reaction Co(Cp)* + O* → Co* + cyclo[CH(O)CHCHCHCH]* on Co(0001) by harmonic transition-state theory on rev-vdW-DF2 (remark: this method missed its lab check on barriers; the saddle is only one stage's, and another may be higher; a lower path, on which other bonds change too, may exist; DFT didn't follow the whole path) -> log10 of the forward rate constant in s⁻¹ (200 °C, per site at unit coverages) -10.7, log10 of the forward rate constant in s⁻¹ (300 °C, per site at unit coverages) -6.8, log10 of the forward rate constant in s⁻¹ (400 °C, per site at unit coverages) -4.0, log10 of the backward rate constant in s⁻¹ (300 °C, per site at unit coverages) 4.9
surface step Ti(CH3)2* + H* → Ti(CH3)* + CH4* on the N/Ti-terminated (100) face of TiN by harmonic transition-state theory on RPBE//rev-vdW-DF2 (remark: only an estimate, as no saddle converged) -> log10 of the backward rate constant in s⁻¹ (300 °C, per site at unit coverages) 12.7
Ru(0001) (clean surface), reaction [C5H6O2]H* + Hf(NMe2)4 → [C5H6O2]Hf(NMe2)3* + HNMe2 (Hf(NMe2)4 = tetrakis(dimethylamido)hafnium) at a full inhibitor layer of acetylacetone (enol) (bound by Hacac → C5H7O2* + ½ H2; 2.5 per nm²), less one molecule per cell,, 1.57 nm² slab cell, gas phase at 10 Pa by transition-state theory on optB88-vdW//r2SCAN+rVV10 (remark: not checked against measurements; a higher saddle may lie on the way; an unconfirmed saddle; with estimated vibrations) -> Arrhenius activation energy of the reaction from the adsorbed state (250 °C) 0.05 eV, log10 of the rate constant of the reaction from the adsorbed state in s⁻¹ (250 °C) 8.2, log10 of the reverse rate constant in s⁻¹ (250 °C) 3.5, log10 of the reaction probability per collision (250 °C) -1.4
interstitial oxygen in amorphous indium gallium zinc oxide (In:Ga:Zn = 3:2:1), at a site where it rests at charge 0 as a peroxide ion, with O bonded to In at 2.15 Å, Zn at 2.17 Å, In at 2.55 Å, and O bonded to Ga at 1.88 Å, Zn at 2.19 Å, Fermi level at the conduction band minimum, against ½O2 by HISS (remark: a learned potential made the glass; not checked against measurements, and a related check on crystals missed; one site in one model) -> formation energy (charge 0) 0.70 eV, formation energy (charge -2) -1.77 eV